DFT (r2SCAN) gives CaMg2Y3 (#123) a number of electrons in occupied 4d states per Y atom of 2.4 and a DOS-weighted average of E − EF over occupied Y 4d states of -0.90 eV. DFT (r2SCAN) gives As2BrLa3O7 (#136) a ρ_calc of 5.25 g cm⁻³. r2SCAN shifted to the HSE06 gap gives CaF6HgK2 (#14) a photon energy at which the direct absorption coefficient reaches 1 μm⁻¹ of 5.73 eV, a calculated offset of the absorption onset above the band gap of 0.42 eV, a photon energy at which the direct absorption coefficient reaches 10 μm⁻¹ of 6.92 eV, a direct contribution to the absorption coefficient at 589 nm of 0.00 per μm and a maximum theoretical PV efficiency for a 0.5-micrometer-thick absorber (direct absorption only) of 0.0 %. DFT (r2SCAN) predicts that CoMgSn2 (#63) (remark: metallic, and in good metals electrons carry most of the heat) has a K/G of 2.08, a compressional wave velocity of 4.55 km s⁻¹, a shear wave velocity of 2.46 km s⁻¹, an average elastic wave velocity vm of 2.75 km s⁻¹, a Debye temperature of 306 K and a minimal lattice thermal conductivity (k_min) of 0.74 W/m·K.